DFT results

At the HSE level, MgCd2SSe2 (space group #44) shows a bulk modulus K of 53 GPa. According to r²SCAN+D3(BJ), InSCl (space group R3m) has a bulk modulus K of 26 GPa. According to GGA-PBEsol, Cs2SnBr4I2 (space group #139) has a bulk modulus K of 11 GPa. At the PET-OMat-S (machine-learned potential) level, SrTeWO6 (space group #143) (keeping the BaTeWO6 lattice) shows a bulk modulus K of 37 GPa.